Computed values

According to PET-MAD-S 1.6 (machine-learned potential), the neutral copper interstitial (Cu_i) in tetragonal Zn2MgS3 [No. 119] (30-atom cell, from the pure elements) has a formation energy of 1.79 eV.
According to PBEsol, a neutral copper monovacancy (V_Cu) in monoclinic SnCuAgTe3 [No. 11] (24-atom cell, from the pure elements) has a formation energy of 0.44 eV.
According to PBEsol, neutral silicon on the gold site (Si_Au) in tetragonal Au2NpSi2 [No. 139] (25-atom cell, from the pure elements) has a formation energy of 0.98 eV.
According to r²SCAN+rVV10, a neutral oxygen monovacancy (V_O) (site 1 of 8) in monoclinic Fe4La3CaO12 [No. 6] (40-atom cell, from the pure elements) (remark: doubtful: it includes the strain energy of another functional's geometry) has a formation energy of 3.70 eV.